Computed values

crystal & symmetry & functional & inverse range of the screening [Å⁻¹] \\
\hline
PtHfO$_4$ & Cmmm & a fit to the RPA's screening (on r2SCAN's bands) & 1.45 \\